HfNbC2 [R-3m, No. 166] | r2SCAN | V/N 12 Å3/atom
Rb3Sn4 [I-43m, No. 217] | r2SCAN | V/N 51 Å3/atom